trigonal MnZn₅O₆ (space group P3m1); DFT-PBEsol; electronic density of states near the Fermi level (within about 0.4 eV): 0.059 states/eV per atom; spin polarisation near the Fermi level: 66.01 %; largest on-site spin moment: 4.287 Bohr magnetons
AgO, (101)-oriented slab, about 8 Å thick, with Se for the outermost O; DFT-PBEsol; theoretical band gap Eg: 0.00 eV
tetragonal Fe₂Co₂PtNi (space group P4/mmm); DFT-PBE; electronic density of states near the Fermi level (within about 0.2 eV): 0.889 states/eV per atom; spin polarisation near the Fermi level: -66.62 %; largest on-site spin moment: 2.797 Bohr magnetons; Voigt–Reuss–Hill shear modulus: 69.00 GPa; isotropic Young's modulus in the Voigt–Reuss–Hill (VRH) scheme: 185.3 GPa; single-crystal elastic constant C11: 241.4 GPa
In6Te3Se2S (space group Cm); DFT-r2SCAN; hole effective mass (harmonic mean over directions): 0.129 m₀
(001)-oriented orthorhombic NiAl₂ surface (space group Immm), 12.0 Å film; DFT-PBEsol; surface energy: 1.70 J/m2
cubic WMn₂Sn (space group Fm3̄m); DFT-PBE; theoretical band gap Eg: 0.00 eV
(001)-oriented rutile MoO₂ surface (space group P4₂/mnm), 8.0 Å film; DFT-PBE; slab thickness between the outermost nuclei: 6.005 Å
tetragonal RuAl₂ (space group I4/mmm); PET-OMAD-S (machine-learned potential); mean atomic volume: 13.7 Å^3/atom
SnCdSe2 (space group P4/mmm), Ga substituting for Cd, 1 in 8; DFT-PBEsol (remark: doubtful); energy of substitution: 0.07 eV
In4NP3 (space group R3m), (11-20) surface, 10.2 Å film; PBE0; electron affinity: 4.17 eV
Fe2SbAsS2 (space group Pc); MACE-MPA-0 (machine-learned potential) (remark: without LO-TO splitting); maximum zone-center phonon frequency (no LO-TO splitting): 408 cm^-1
FeB-type YNi (space group Pnma), (010) surface, 10.3 Å film; DFT-PBEsol; work function φ: 3.38 eV
(110)-oriented B2 NiMn surface (space group Pm3̄m), 8.1 Å film; DFT-PBEsol; surface energy: 2.05 J/m2
(100)-oriented orthorhombic ordered Si₀.₅Ge₀.₅ surface (space group Iba2), 10.2 Å film, hydrogen-capped; DFT-r2SCAN (remark: doubtful: it includes the strain energy of another functional's geometry); E_surf with the bulk solid and H₂ molecules as reference states: 0.145 J/m2
(010)-oriented orthorhombic TiW surface (space group Cmmm), 6.8 Å film; r2SCAN+rVV10; work function φ: 4.90 eV
(001)-oriented orthorhombic CsI₃ surface (space group Pnma), 15.7 Å film; PW91; electron affinity: 4.28 eV
tetragonal ordered PbHf₀.₅Ti₀.₅O₃ (space group P4mm); DFT-r2SCAN; theoretical band gap Eg: 2.04 eV
(100)-oriented monoclinic Zr₄AgCu surface (space group C2/m), 5.7 Å film; DFT (LDA); theoretical band gap Eg: 0.00 eV
Cs2O (space group R-3m), (11-20) surface, 4.3 Å film; DFT-PBE; theoretical band gap Eg: 0.75 eV; vs expt.: bulk Cs2O (R-3m): band gap 2.0 eV (approximate)
CoPt2Ni (space group Pmmm), (110) surface, 6.5 Å film; DFT-PBE; net magnetization: 0.90 μB per atom
(0001)-oriented rhombohedral InGaO₃ surface (space group R3̄), 9.4 Å film; PBE+D3 (remark: doubtful: it includes the strain energy of another functional's geometry); surface energy: 1.52 J/m2
(010)-oriented orthorhombic ordered Sn₀.₅Si₀.₅O₂ surface (space group Cmmm), 6.5 Å film; DFT-PBE; mean NN distance: 1.863 Å; slab thickness between the outermost nuclei: 5.852 Å; min. internuclear distance: 1.745 Å
α-MoSi2 (space group I4/mmm); DFT-PBEsol; unit-cell parameter a: 3.194 Å; lattice parameter c: 7.830 Å; ρ: 6.325 g/cm3; mean NN distance: 2.590 Å; min. internuclear distance: 2.584 Å; vs expt.: a = 3.2, c = 7.88 Å (tetragonal), density 6.25 g/cm³ (tetragonal)
monoclinic PbHg₂Zn₃Se₆ (space group Cm), aluminum-for-mercury substitution (4-fold site), 1 in 6; DFT-r2SCAN; theoretical largest spacing between adjacent energy levels near the Fermi level: 1.379 eV; theoretical gap between the highest occupied and lowest unoccupied levels: 0.000 eV